DFT results

orthorhombic iridium monosilicide (space group Pnma, #62), solute Fe atoms, chemical potentials bounded by the elemental phases or spontaneous vacancy formation, competing compounds not considered / PBEsol on r2SCAN geometries (remark: not checked against measurements) / equilibrium E_a for interstitial diffusion from the ground-state site, Ir-rich 2.64 eV / equilibrium E_a for interstitial diffusion from the ground-state site, Si-rich 4.10 eV
orthorhombic dimolybdenum carbide (space group Pbcn, #60), solute Ta atoms, chemical potentials bounded by the elemental phases or spontaneous vacancy formation, competing compounds not considered / RPBE on r2SCAN geometries (remark: not checked against measurements) / equilibrium E_a for interstitial diffusion from the ground-state site, Mo-rich 7.55 eV / equilibrium E_a for interstitial diffusion from the ground-state site, C-rich 7.82 eV